## La4SiSbSe2 (space group Imma)
mBEEF results
calculated electronic band gap: 0.00 eV

## Zn2KCsP2 (space group P-3m1)
HSE06 results
calculated Eg^dir: 1.515 eV
reciprocal of the direction-averaged inverse hole effective mass: 0.234 m₀

## AlGaCu2O4 (space group P-3m1), (0001) in-plane biaxial strain of +1.6%
GGA-PBEsol results
remark: doubtful
direction-averaged in-plane stress σip (positive for tension): 4.446 GPa

## Al2Ru (space group I4/mmm), under uniaxial strain of +1% in the [001] direction
GGA-PBEsol results
V/N: 13.7 Å3/atom